Computed values

According to vdW-DF3-opt1, the (100) surface of Hf6FeNi (space group I4/mmm) (11.2 Å film) (remark: doubtful: it includes the strain energy of another functional's geometry) has a surface energy γ of 1.87 J/m².
According to BEEF-vdW, the (110) surface of YSc2Al (space group P4mm) (4.7 Å film) (remark: doubtful: it includes the strain energy of another functional's geometry) has a surface energy γ of 1.13 J/m².
At the HSE06 level, a (100)-oriented WNb₂Si₂ surface (space group P4/mbm, No. 127) (6.6 Å slab) (remark: doubtful: it includes the strain energy of another functional's geometry) shows a surface energy γ of 2.61 J/m².
At the PBEsol level, a (100)-oriented TlSe-type InKS₂ surface (15.4 Å slab) shows a surface energy γ of 0.23 J/m².
At the LDA level, a (001)-oriented Al₄MoTi surface (space group Imma, No. 74) (12.1 Å slab) (remark: doubtful: it includes the strain energy of another functional's geometry) shows a surface energy γ of 1.88 J/m².
According to HSE12+SOC, a (110)-oriented Fr₅HF₄ surface (space group I4/m, No. 87) (13.7 Å slab) (remark: doubtful: it includes the strain energy of another functional's geometry) has a surface energy γ of 0.16 J/m².
According to r2SCAN, a (11-20)-oriented CrNb₂ZrC₄ surface (space group R3m, No. 160) (6.3 Å slab) (remark: doubtful) has a surface energy γ of 3.08 J/m².
According to PBEsol, a (110)-oriented Al₂Ru₃TaTi₄ surface (space group P4mm, No. 99) (8.5 Å slab) has a surface energy γ of 2.17 J/m².
At the PET-OMAD-S (machine-learned potential) level, a (100)-oriented Ga₅MoSc₂ surface (space group I4mm, No. 107) (12.3 Å slab) shows a surface energy γ of 1.41 J/m².
According to r²SCAN+SOC, a (11-20)-oriented Ga₂Au₂ScY surface (space group P-3m1, No. 164) (6.6 Å slab) has a surface energy γ of 1.58 J/m².
At the PBEsol level, a (110)-oriented AlCuNiZr surface (space group F-43m, No. 216) (8.6 Å slab) shows a surface energy γ of 1.96 J/m².
At the HSE06 level, a (100)-oriented Mo₈Ta surface (space group I4/mmm, No. 139) (9.4 Å slab) (remark: doubtful: it includes the strain energy of another functional's geometry) shows a surface energy γ of 3.79 J/m².
According to r2SCAN, a (100)-oriented AlAuTi surface (space group I4mm, No. 107) (8.8 Å slab) has a surface energy γ of 1.82 J/m².
At the HSE06 level, a (010)-oriented ordered Cs₀.₂Rb₀.₈F surface (space group C2/m, No. 12) (8.0 Å slab) shows a surface energy γ of 0.30 J/m².
At the PBEsol level, a (10-11)-oriented Co₃Fe₂ surface (space group R-3m, No. 166) (8.5 Å slab) (remark: not the ground state) shows a surface energy γ of 2.88 J/m².
According to WC, a (110)-oriented AgAu₈ surface (space group I4/mmm, No. 139) (6.1 Å slab) (remark: doubtful: it includes the strain energy of another functional's geometry) has a surface energy γ of 1.16 J/m².